First-principles data

Crystal & Symmetry & System & Method & Result \\
\hline
BaSiO3 & C2/c & - & r2SCAN & r.m.s. amplitude of vibration of barium parallel to the a axis at 298 K 0.089 angstrom; square root of the b-axis mean-square displacement of Ba at 298 K 0.089 angstrom; u_rms of Ba along c at 298 K 0.086 angstrom; r.m.s. amplitude of vibration of silicon parallel to the a axis at 298 K 0.080 angstrom; square root of the b-axis mean-square displacement of Si at 298 K 0.080 angstrom; u_rms of Si along c at 298 K 0.075 angstrom \\
MgInAlS4 & I-4 & at a temperature of 300 K & r2SCAN & lattice thermal conductivity 8.0 W/m-K; lattice thermal conductivity without isotope scattering 8.0 W/m-K; phonon thermal conductivity κph in grains of size 100 nm 3.6 W/m-K; lattice heat diffusivity 5.3 mm²/s; volumetric heat capacity at constant volume 1.50 MJ/(m³ K); heat-capacity-weighted relative anharmonic linewidth (% of phonon frequency) 1.1 \\